Q: What does r2SCAN give for Cu6Zn6In (Immm)?
A: The formation energy is -0.06 eV/atom.

Q: What does r2SCAN+rVV10 give for orthorhombic gold monofluoride (Pnma)?
A: The formation energy is -0.75 eV/atom.